Simulation summary

When TiO2 (space group P42/nmc, no. 137) (at the lattice parameters of ZrO2) is calculated with DFT-PBEsol, the mean distance to the nearest neighbour is 1.953 Å and the mean distance from the Ti site to its 4 nearest neighbours is 1.953 Å. We ran DFT-PBE on Sr4Bi3 (space group I-43d, no. 220) (+3.6% [110]/[001] shear strain) and found that its mean distance to the nearest neighbour is 3.402 Å, its shortest distance from Bi to its first shell of neighbours is 3.398 Å and its longest distance from Bi to its first shell of neighbours is 3.732 Å. We ran DFT-r2SCAN on ordered In0.625Al0.375N (space group P3m1, no. 156) (at the lattice parameters of Ga5Al3N8) and found that its mean distance to the nearest neighbour is 1.873 Å and its mean distance from the In site to its 4 nearest neighbours is 1.991 Å. When HgAsNI2 (space group Amm2) (on the lattice of HgPNI2) is calculated with rev-vdW-DF2, the mean distance to the nearest neighbour is 2.303 Å and the mean distance from the As site to its first shell of neighbours is 1.650 Å. When SnYSbS4 (space group I-4m2) (on the lattice of SnBiSbS4) is calculated with DFT-PBEsol, the mean distance to the nearest neighbour is 2.701 Å and the mean distance from the Y site to its 6 nearest neighbours is 2.750 Å. When Nb4WSi5 (space group R-3m, no. 166) (at the lattice parameters of Hf4WSi5) is calculated with DFT-r2SCAN, the mean distance to the nearest neighbour is 2.613 Å and the mean distance from the Nb site to its 6 nearest neighbours is 2.655 Å. When CsBr (space group Pm-3m, no. 221) (at the lattice parameters of CsCl) is calculated with DFT-PBEsol, the mean distance to the nearest neighbour is 3.521 Å and the mean distance from the Br site to its 8 nearest neighbours is 3.521 Å. We ran DFT-PBE on ordered In0.5Ga1.5O3 (space group Cm, no. 8) (+1.5% (001) biaxial strain, out-of-plane dimension fixed) and found that its mean distance to the nearest neighbour is 1.921 Å, its shortest distance from Ga to its first shell of neighbours is 1.849 Å and its longest distance from Ga to its first shell of neighbours is 2.173 Å. We ran DFT-PBE on MgSnN2 (space group R3m, no. 160) (at the lattice parameters of MgGeN2) and found that its mean distance to the nearest neighbour is 1.971 Å and its mean distance from the Sn site to its first shell of neighbours is 1.949 Å. When MgZnO2 (space group Pmn21) (-2.4% uniaxial strain along [001], other dimensions held) is calculated with DFT-PBE, the mean distance to the nearest neighbour is 1.977 Å, the shortest distance from O to its first shell of neighbours is 1.966 Å and the longest distance from O to its first shell of neighbours is 1.999 Å. When ordered CdS0.25Se0.25Te0.5 (space group Pm, no. 6) (+3% (001) biaxial strain, out-of-plane dimension fixed) is calculated with DFT-PBEsol, the mean distance to the nearest neighbour is 2.673 Å, the shortest distance from Te to its first shell of neighbours is 2.806 Å and the longest distance from Te to its first shell of neighbours is 2.892 Å. When Cr3AlN (space group Pm-3m, no. 221) (at the lattice parameters of Cr3GaN) is calculated with DFT-PBEsol, the mean distance to the nearest neighbour is 2.045 Å and the mean distance from the Al site to its 12 nearest neighbours is 2.671 Å.